r²SCAN+U and HSE06 run on pyrochlore Mn2Tm2O7 finished: strongest infrared line = 451 cm-1, strongest infrared line's intensity = 6800 km/mol, total infrared intensity = 12152 km/mol, highest polar longitudinal frequency = 721 cm-1
r²SCAN run on GaAlN2 (space group Pmc21) finished: strongest infrared line = 581 cm-1, strongest infrared line's intensity = 1075 km/mol, total infrared intensity = 3892 km/mol, highest polar longitudinal frequency = 848 cm-1
r²SCAN and HSE06 run on TbCu(SO4)(OH)3 (space group Pnma) finished: strongest infrared line = 1092 cm-1, strongest infrared line's intensity = 1338 km/mol, total infrared intensity = 8183 km/mol, highest polar longitudinal frequency = 3737 cm-1
r²SCAN run on Ba3Y4O9 (space group R32) finished: strongest infrared line = 436 cm-1, strongest infrared line's intensity = 3106 km/mol, total infrared intensity = 13202 km/mol, highest polar longitudinal frequency = 664 cm-1
r²SCAN run on monoclinic TiNa2O3 (space group C2/c) finished: strongest infrared line = 297 cm-1, strongest infrared line's intensity = 1212 km/mol, total infrared intensity = 3800 km/mol, highest polar longitudinal frequency = 859 cm-1
r²SCAN+rVV10 and r²SCAN run on monoclinic magnesium tetrachloroaluminate (MgAl2Cl8) (space group C2/c) finished: strongest infrared line = 473 cm-1, strongest infrared line's intensity = 493 km/mol, total infrared intensity = 2377 km/mol, highest polar longitudinal frequency = 577 cm-1
r²SCAN run on monoclinic germania (GeO2) (space group Cc) finished: strongest infrared line = 840 cm-1, strongest infrared line's intensity = 391 km/mol, total infrared intensity = 1808 km/mol, highest polar longitudinal frequency = 1017 cm-1
r²SCAN run on monoclinic barium chromate (BaCrO4) (space group P21/c) finished: strongest infrared line = 884 cm-1, strongest infrared line's intensity = 629 km/mol, total infrared intensity = 3154 km/mol, highest polar longitudinal frequency = 1005 cm-1
r²SCAN+rVV10 and HSE06 run on MnSiS4 (space group C2/m) finished: strongest infrared line = 318 cm-1, strongest infrared line's intensity = 1404 km/mol, total infrared intensity = 3707 km/mol, highest polar longitudinal frequency = 491 cm-1
r²SCAN and PBEsol+U run on Na10EuSn12 (space group I-43m) finished: strongest infrared line = 151 cm-1, strongest infrared line's intensity = 937 km/mol, total infrared intensity = 3420 km/mol, highest polar longitudinal frequency = 169 cm-1
r²SCAN+U and HSE06 run on monoclinic TiMnO4 (space group P21/c) finished: strongest infrared line = 372 cm-1, strongest infrared line's intensity = 1933 km/mol, total infrared intensity = 11873 km/mol, highest polar longitudinal frequency = 809 cm-1
r²SCAN run on Mg3Ta2O8 (space group C2/c) finished: strongest infrared line = 438 cm-1, strongest infrared line's intensity = 1115 km/mol, total infrared intensity = 11188 km/mol, highest polar longitudinal frequency = 841 cm-1
r²SCAN run on tetragonal magnesium indium oxide (MgIn2O4) (space group P4122) finished: strongest infrared line = 539 cm-1, strongest infrared line's intensity = 818 km/mol, total infrared intensity = 4415 km/mol, highest polar longitudinal frequency = 668 cm-1
r²SCAN+rVV10 and r²SCAN run on Cs2Cu2TiSe4 (space group P42/mcm) finished: strongest infrared line = 347 cm-1, strongest infrared line's intensity = 432 km/mol, total infrared intensity = 764 km/mol, highest polar longitudinal frequency = 358 cm-1
r²SCAN+rVV10 and r²SCAN run on tetragonal Al5AuTe8 (space group P-42m) finished: strongest infrared line = 304 cm-1, strongest infrared line's intensity = 1568 km/mol, total infrared intensity = 4035 km/mol, highest polar longitudinal frequency = 365 cm-1
r²SCAN+rVV10 and r²SCAN run on tetragonal Ca4Se3S (space group P4/mmm) finished: strongest infrared line = 199 cm-1, strongest infrared line's intensity = 850 km/mol, total infrared intensity = 2702 km/mol, highest polar longitudinal frequency = 313 cm-1
r²SCAN+U and HSE06 run on monoclinic cobalt pyrovanadate (Co2V2O7) (space group C2/m) finished: strongest infrared line = 756 cm-1, strongest infrared line's intensity = 3522 km/mol, total infrared intensity = 15698 km/mol, highest polar longitudinal frequency = 1025 cm-1
r²SCAN run on BaSr2GaO4F (space group I4/mcm) finished: strongest infrared line = 594 cm-1, strongest infrared line's intensity = 794 km/mol, total infrared intensity = 4704 km/mol, highest polar longitudinal frequency = 678 cm-1
r²SCAN+U and HSE06 run on orthorhombic Ni2O4B (space group Pnma) finished: strongest infrared line = 1310 cm-1, strongest infrared line's intensity = 1467 km/mol, total infrared intensity = 5714 km/mol, highest polar longitudinal frequency = 1383 cm-1
r²SCAN+U and HSE06 run on orthorhombic lithium manganese(III) oxide (LiMnO2) (space group Pmmn) finished: strongest infrared line = 492 cm-1, strongest infrared line's intensity = 1259 km/mol, total infrared intensity = 2885 km/mol, highest polar longitudinal frequency = 769 cm-1
r²SCAN+rVV10 and r²SCAN run on tetragonal GaCd2AgTe4 (space group I-42m) finished: strongest infrared line = 199 cm-1, strongest infrared line's intensity = 306 km/mol, total infrared intensity = 974 km/mol, highest polar longitudinal frequency = 210 cm-1
r²SCAN run on tetragonal InRh2Nb2Sb (space group I-42d) finished: strongest infrared line = 215 cm-1, strongest infrared line's intensity = 1234 km/mol, total infrared intensity = 3181 km/mol, highest polar longitudinal frequency = 261 cm-1
r²SCAN+U and PBEsol+U run on CoSb2O4 (space group P42/m) finished: strongest infrared line = 569 cm-1, strongest infrared line's intensity = 1409 km/mol, total infrared intensity = 4852 km/mol, highest polar longitudinal frequency = 709 cm-1
r²SCAN+U+rVV10 and HSE06 run on tetragonal FeSr2O3Br (space group P4/nmm) finished: strongest infrared line = 309 cm-1, strongest infrared line's intensity = 1877 km/mol, total infrared intensity = 4475 km/mol, highest polar longitudinal frequency = 693 cm-1
r²SCAN run on monoclinic GePN3 (space group P21) finished: strongest infrared line = 1221 cm-1, strongest infrared line's intensity = 1346 km/mol, total infrared intensity = 6451 km/mol, highest polar longitudinal frequency = 1342 cm-1
r²SCAN run on half-Heusler CdLiAs finished: strongest infrared line = 264 cm-1, strongest infrared line's intensity = 601 km/mol, total infrared intensity = 1060 km/mol, highest polar longitudinal frequency = 294 cm-1
r²SCAN run on tetragonal Al4C2SeS (space group I-4) finished: strongest infrared line = 715 cm-1, strongest infrared line's intensity = 2506 km/mol, total infrared intensity = 7557 km/mol, highest polar longitudinal frequency = 838 cm-1
r²SCAN run on tetragonal In2Ba3O5F2 (space group I4/mmm) finished: strongest infrared line = 252 cm-1, strongest infrared line's intensity = 2107 km/mol, total infrared intensity = 6468 km/mol, highest polar longitudinal frequency = 705 cm-1
r²SCAN run on LuAlO3 (space group Pnma) finished: strongest infrared line = 449 cm-1, strongest infrared line's intensity = 557 km/mol, total infrared intensity = 4020 km/mol, highest polar longitudinal frequency = 758 cm-1
r²SCAN run on triclinic Ca2Li2Si5O13 (space group P-1) finished: strongest infrared line = 982 cm-1, strongest infrared line's intensity = 1890 km/mol, total infrared intensity = 15262 km/mol, highest polar longitudinal frequency = 1234 cm-1
r²SCAN run on rhombohedral rubidium iodate (RbIO3) (space group R3m) finished: strongest infrared line = 721 cm-1, strongest infrared line's intensity = 1638 km/mol, total infrared intensity = 2285 km/mol, highest polar longitudinal frequency = 807 cm-1
r²SCAN+U and HSE06 run on tetragonal TaRhNiO6 (space group P42nm) finished: strongest infrared line = 544 cm-1, strongest infrared line's intensity = 4534 km/mol, total infrared intensity = 18611 km/mol, highest polar longitudinal frequency = 819 cm-1